Calculations on the gas-phase dissociative electron attachment e⁻ + Nb(NtBu)(OH) → Nb(NtBu)⁻ + OH with ωB97M-V//ωB97X-D3(BJ) (remark: not checked against measurements; a ground state's spin is unsure) yield a thermochemical threshold energy at 0 K of 3.95 eV. Calculations on Ti single atom on freestanding 1H-MoS₂ (monolayer) with a 21.8° tilt grain boundary of 5-7 dislocation cores and Mo-Mo bonds (at the first-order saddle point of the penetration path) with r2SCAN+rVV10 yield a distance from the sheet's mid-plane of 0.64 Å, a Bader charge of Ti of 1.37 e, a Hirshfeld moment of Ti of 0.46 μB, a net spin moment of 2 μB, a shortest Ti-S distance of 2.35 Å and a shortest Ti-Mo distance of 2.52 Å. With transition-state theory on HSE06-D3(BJ)//r2SCAN+rVV10, we obtain for the reaction O-H* + Ru(tmm)(CO)3 → O-Ru(CO)3(tmm·H)* (Ru(tmm)(CO)3 = tricarbonyl(trimethylenemethane)ruthenium) at a full inhibitor layer of aniline (bound by aniline + OH* → C6H6N* + H2O; 2.7 per nm²) on amorphous TiO₂ with 4.1 OH per 100 Å² of surface (1.46 nm² slab cell, gas phase at 10 Pa) (remark: not checked against measurements; an unconfirmed saddle; one patch of a glass that a learned potential made; other bonds change too; with estimated vibrations) a log10 of the reverse rate constant in s⁻¹ (250 °C) of -5.6. With HSE06 (partly with r2SCAN force constants) + T-matrix and Boltzmann transport, we obtain for sodium replacing silicon (Na_Si) in β-Si₃N₄ ([defect] = 1×10²⁰ cm⁻³, q = -3, ignoring scattering from mobile carriers) (remark: the same calculation in r2SCAN missed its lab check on dopants that give free carriers; this method makes the pure crystal's conductivity far too high) a mean phonon-defect scattering rate from the mass change alone (2 THz) of 0.0042 ns⁻¹, a mean phonon-defect scattering rate from the mass change alone (3 THz) of 0.028 ns⁻¹, a mean phonon-defect scattering rate from the mass change alone (4 THz) of 0.070 ns⁻¹, a mean phonon-defect scattering rate from the mass change alone (6 THz) of 0.45 ns⁻¹, a mean phonon-defect scattering rate from the mass change alone (8 THz) of 1.7 ns⁻¹ and a mean phonon-defect scattering rate from the mass change alone (12 THz) of 2.4 ns⁻¹. Calculations on atomic Si adsorbed on Si-terminated tetragonal MoSi2(112) precovered with 14.5 O per nm² (slab cell with a surface area of 1.24 nm²) with rev-vdW-DF2 (remark: the surface itself rearranges; the layer rearranges into a higher form than its reference, and a lower one may exist; the layer has a lower arrangement that the search missed; may include a further rebuilding of the surface) yield a shortest bond from adsorbate Si to surface Si of 2.32 Å and a shortest bond from adsorbate Si to surface Mo of 2.66 Å. With r2SCAN+rVV10, we obtain for the band of the scissor of CH2 bonded to two C (mixed with the antisymmetric deformation of CH3 bonded to O; one mode per cell) at the reacting site after the step Si-H* + Si(nPr)(OMe)3 → Si-Si(nPr)(OMe)2* + MeOH on Si(100)-(2×1):H with one H bonded to each Si of every dimer (1.2 nm² per periodic cell) (remark: the product may have lower forms) a share of the named motion in the band of 47 %. Calculations on gadolinium replacing yttrium (Gd_Y) in rhombohedral YOF with DD-RSH-CAM (remark: the host's gap may be too wide; 4f levels left out) yield a transition level above valence band (+3/+2) of 1.76 eV and a transition level below conduction band (+3/+2) of 6.76 eV. Calculations on a surface Al atom (bonded to 3 O, and to N of the adsorbate; 0.3 Å above the adsorbate-free surface's top heavy atom) beside intact adsorbed SiH2(NEt2)2 on Al₂O₃(0001) (α phase, clean surface) (surface concentration Γ = 0.73 nm⁻²) with PBEsol ΔSCF on r2SCAN+rVV10 geometries (remark: its lab check passed, but had no case like this; partly dissociated, with a bond stretched by over 18%) yield a core-level Al 2p3/2 binding-energy shift (relative to the substrate's own line) of -0.76 eV. With rev-vdW-DF2, we obtain for CH3C(C)CH3 adsorbed on Si-terminated TaSi2(10-12) a shortest bond from adsorbate C to surface Si of 1.86 Å, a shortest bond from adsorbate C to surface Ta of 2.31 Å and a longest C-C bond length within the adsorbate of 1.53 Å. With rev-vdW-DF2, we obtain for dissociation of adsorbed Rh(cyclo[CCH₂CH₂CHCHCH₂CH₂CH]) into Rh* and cyclo[CCH₂CH₂CHCHCH₂CH₂CH]* on Rh(211) (remark: this method puts whole depositions too far uphill) a reaction energy (each species adsorbed separately) of 0.20 eV. Calculations on the reaction Hf(NMe2)4 → Hf(NMe2)3* + NMe2* (Hf(NMe2)4 = tetrakis(dimethylamido)hafnium) at a full inhibitor layer of C6H6 (bound by C6H6 → C6H6*; 2.5 per nm²) on bare Ru(0001) (1.57 nm² cell, gas at 10 Pa) with transition-state theory on optB88-vdW//r2SCAN+rVV10 (remark: not checked against measurements; from a constrained structure, not a true saddle; includes a rearrangement of the surface; the inhibitors move aside, over an unknown barrier; the product can fall back, so it assumes a further step that takes 1 s; with estimated vibrations) yield a log10 of the net rate per site in s⁻¹, ignoring competing reactions (150 °C) of -20.8, a log10 of the net rate per site in s⁻¹, ignoring competing reactions (250 °C) of -20.6 and a log10 of the net rate per site in s⁻¹, ignoring competing reactions (350 °C) of -20.5. With scalar-relativistic MP2, we obtain for an isolated pair of neutral F and Br atoms (lowest electronic state found, classical scattering by the repulsive part of the potential, by centre-of-mass energy) (remark: not checked against measurements) a momentum-transfer cross section (at 100 eV) of 2.60 Å², a momentum-transfer cross section (at 300 eV) of 1.61 Å², a momentum-transfer cross section (at 1000 eV) of 0.774 Å² and a momentum-transfer cross section (at 3000 eV) of 0.347 Å². Calculations on the polar Pca2₁ phase of Hf₀.₅Zr₀.₅O₂ with 18.8 cat.% Bi and compensating vacancies on 4.69% of O sites (cell and ions relaxed to zero stress, single Hf₁₃Zr₁₃Bi₆O₆₁ SQS cell, single-domain state, 1 along the long axis, 3 along P measured from the fluorite phase) with LDA (remark: not checked against measurements; the polar phase is strongly distorted) yield a piezoelectric constant e33 of -0.40 C/m², a piezoelectric constant e31 of -0.54 C/m², a piezoelectric constant e32 of -1.27 C/m², a piezoelectric constant e15 of -0.07 C/m² and a piezoelectric constant e24 of 0.62 C/m². With r2SCAN+rVV10//rev-vdW-DF2, we obtain for the CH₃Cl adsorbate on a Si/Ti-terminated (131) slab of C54-type TiSi₂ (bulk axes a < b < c) (remark: the same calculation in rev-vdW-DF2 missed its lab check on binding energies) a harmonic free energy of adsorption at 10 Pa (200 °C) of 0.10 eV, a harmonic free energy of adsorption at 10 Pa (300 °C) of 0.32 eV and a harmonic free energy of adsorption at 10 Pa (400 °C) of 0.53 eV. Calculations on the second transition state in the aqueous cleavage of the Si-Si bond of SiH3-SiH3 (a cluster model of silicon) by water (helped by NH3) (3 further explicit waters, etchant at 1 mol/L, associative path; at this point: Si-Si breaks) with B3LYP-D4/C-PCM yield a Si-Si distance (bond to the leaving group) of 3.089 Å and a magnitude of the imaginary frequency of 46 cm-1. Calculations on a regular Si-Si bond with added 2 H near the interface of nitrided SiO2 on Si(001) (1.2 Å on the silicon side of interface no. 1) with TASK (remark: one site in one model; shallow levels aren't counted) yield a stable charge across the gap of Si of 0.00 e. With r2SCAN+rVV10, we obtain for Zn and Zr co-doped wurtzite GaN (16.7% and 16.7% of cation sites, respectively) (stress-free, single Ga₃₂Zn₈Zr₈N₄₈ special quasirandom structure, collective polarization reversal through the hexagonal-BN-like intermediate) (remark: not checked against measurements) a switching barrier of 279.0 meV per formula unit, an energy of the reversed state relative to the start, with the dopants left in place of -4.1 meV per formula unit and a spontaneous polarization (half the charge switched along c) of 121.3 μC/cm². Calculations on intermetallic Ti₃Rh₅ (Pbam) (after r2SCAN structural relaxation, unit cell with c < a < b) with HSE06 + Boltzmann transport with a constant relaxation time (remark: the same calculation in r2SCAN missed its lab check on Hall coefficients for a constant mean free path) yield an ordinary weak-field Hall coefficient at 295 K (negative if electron-like) (field along a) of 4.60 ×10⁻¹⁰ m³/C, an ordinary weak-field Hall coefficient at 295 K (negative if electron-like) (field along b) of 1.92 ×10⁻¹⁰ m³/C, an ordinary weak-field Hall coefficient at 295 K (negative if electron-like) (field along c) of 7.02 ×10⁻¹⁰ m³/C and an ordinary weak-field Hall coefficient at 295 K (negative if electron-like) (averaged over directions) of 4.51 ×10⁻¹⁰ m³/C. Calculations on an unsupported 6-cation-layer (001) slab cleaved from ferroelectric o-ZrO₂ (Pca21) (P ∥ c, 2 H₂O(ads) per face and 1 H⁺ transferred (+ face → − face) per 27 Å² cell) with r2SCAN on r2SCAN+rVV10 geometries (remark: not checked against measurements) yield a surface energy (mean of both faces, relative to the crystal and free H2O at 0 K) of -0.23 J/m², an energy relative to the bulk monoclinic (P21/c) phase and free H2O at 0 K of -13.8 meV per cation and an energy of the crystal that it was cut from relative to the bulk monoclinic (P21/c) phase of 50.0 meV per cation. Calculations on Mn at the Ru(0001)/Si-terminated 3C-SiC(111) coincidence interface (one solute atom per 0.76 nm², with SiC strained 1.4% and 1.4% to fit a 4:3 surface-cell match at 30° rotation) with r²SCAN (remark: this method missed its lab check; an idealized interface, with no sites tried inside the SiC; includes a transfer of charge that parted faces wouldn't have) yield a Rice-Wang change in the work of separation per solute atom (negative if embrittling) (solute on the SiC fracture surface) of 0.42 eV and a change in the work of separation per area (solute on the SiC fracture surface) of 0.09 J/m². With HISS, we obtain for the nitrogen dangling bond with two N–Si back bonds near the interface between SiO₂ and Si₃N₄ (6.6 Å deep in a-Si₃N₄, measured from interface 2) (remark: one site in one model; the same calculation in HSE06 missed its lab check) a transition level above valence band of amorphous Si3N4 (+1/0) of 1.41 eV and a transition level above valence band of amorphous Si3N4 (0/-1) of 1.98 eV. With transition-state theory on r2SCAN+rVV10, we obtain for the reaction [C4H9S]* + Mo(NtBu)2(NMe2)2 → NMe2* + [C4H9S]Mo(NtBu)2(NMe2) (Mo(NtBu)2(NMe2)2 = bis(tert-butylimido)bis(dimethylamido)molybdenum) at a full inhibitor layer of butanethiol (bound by BuSH → C4H9S* + ½ H2; 5.9 per nm²), less one molecule per cell, on bare molybdenum(110) (1.54 nm² slab cell, gas phase at 10 Pa) (remark: not checked against measurements; an inhibitor lifts off the surface, over an unknown barrier; from a constrained structure, not a true saddle; its electronic state is in doubt; with estimated vibrations) a log10 of the prefactor of the reaction from the adsorbed state in s⁻¹ (250 °C) of 9.5 and a log10 of the rate constant of the reaction from the adsorbed state in s⁻¹ (250 °C) of -49.6. With PBE0-D3(BJ) on r2SCAN+rVV10 geometries, we obtain for the reaction Si-N + HF → Si-F + H-N of one molecule with one Si-N bond in Si₄O₅N₂ in the amorphous state (minimum over the sampled bonds of this type) (remark: barely checked against measurements; a learned potential made the glass; probably about 0.2 eV too low, to judge by coupled cluster on molecules; the attacked bond doesn't fully break) a transition-state energy (relative to the free gas and the empty glass) of -0.18 eV. With HSE06, we obtain for Si dangling bond with two Si and one O back bonds near the Si(001)/HfSiO₄ interface (distance from interface 2 0.6 Å, within Si, underside (001) face adjoining HfSiO₄) (remark: one site in one model; one charge is only metastable; a nearby site is lower; a lower state of another sort isn't counted; this method failed its lab check) a transition level above valence band of Si (0/-1) of 1.14 eV, a transition level below conduction band of Si (0/-1) of -0.02 eV, a transition level above valence band of amorphous HfSiO4 (0/-1) of 4.47 eV and a transition level below conduction band of amorphous HfSiO4 (0/-1) of 1.43 eV. Calculations on a bilayer of MoSSe (S-Mo-Se from the bottom) on WSe2 in AbA CbC stacking (sites lettered from the bottom, anions in capitals, strained to a common lattice) with rev-vdW-DF2 (remark: not checked against measurements; sensitive to the choice of valence shells) yield an energy relative to AbA BaB stacking of 18.24 meV per unit cell and an interlayer spacing between the facing atomic planes of 3.136 Å. Calculations on the aqueous-phase oxidation of GeH(GeH₃)(SiH₃)-SiH₃ (a model cluster for SiGe) with H₂O₂ at the Ge-Si bond (microsolvated by 3 additional H2O, c(etchant) = 1 mol/L, oxidation in multiple steps) with PBE0-D3(BJ)/SMD//B3LYP-D4 (remark: this method missed its lab check; the change with temperature is unreliable; ωB97M-V's barriers for Ge and SiGe are far above those from measured etch rates) yield a log10 of the Eyring rate per bond in s⁻¹ (80 °C, 1 mol/L of etchant) of -6.9. With PBE0-D3(BJ) on r2SCAN+rVV10 geometries, we obtain for the reaction B-N + H2 → B-H + H-N of one molecule with one B-N bond in amorphous SiBCN with 8% H (modelled as Si28B24N54C8H10) (at one 1.49 Å bond picked as typical, with the attacked B bonded to 2 N and 1 C, and the leaving N to 1 B and 2 Si at angles of 104° and 129° to the bond) (remark: not checked against measurements; the glass is a bond-switching model; this glass's gap and easiest reactions may be those of defects) an energy of the molecule beside the bond before it reacts (relative to the free gas and the empty glass) of -0.18 eV. With RPBE//rev-vdW-DF2, we obtain for the reaction NH2* + NH* → NH3* + N* on Mo/N-terminated β-Mo2N(001) an activation barrier from the separately adsorbed reactants of 0.94 eV. Calculations on the reaction AsH3(g) + Cl* → AsH2* + HCl(g) (exchange with a surface group; the two bonds swap partners) at a surface Ge atom on Cl-terminated Ge(111) (in-plane supercell area 1.25 nm²) with rev-vdW-DF2//r2SCAN+rVV10 (remark: not checked against measurements) yield an activation barrier (from the adsorbed state) of 1.48 eV, a transition-state energy (relative to the separated reactants) of 1.38 eV, a reverse barrier (from the adsorbed products) of 1.64 eV and an overall barrier (largest rise from any state to a later one, desorption included) of 1.48 eV. With r2SCAN+rVV10, we obtain for single W atom on a freestanding hexagonal-phase SiO₂ bilayer, pristine (remark: this method missed its lab check; a lower site may be missing) a binding energy (at its deepest site, against the free atom, positive if bound) of 0.77 eV and an energy relative to bulk W (at its deepest site) of 7.58 eV. Calculations on isopropoxodimethylaluminium adsorbed on a full inhibitor layer of butanethiol (bound by BuSH → C4H9S* + ½ H2; 6.1 per nm²), less one molecule per cell, on bare Cu(111) (1.48 nm² cell) with optB88-vdW//r2SCAN+rVV10 (remark: not checked against measurements; the inhibitors move aside, over an unknown barrier) yield a molecular adsorption energy (negative if bound) of -0.95 eV. With PBE0-D3(BJ), we obtain for the gas-phase reaction PPhCl2 → PCl2 + Ph a P-C distance to the leaving ligand in the reactant of 1.816 Å, a total Wiberg-Mayer bond order to the leaving ligand of 0.96, a relaxed force constant of the bond that breaks of 304 N/m, a Bader charge on the leaving ligand in the reactant of -0.48 e and an electronic dissociation energy to unrelaxed fragments of 343 kJ/mol.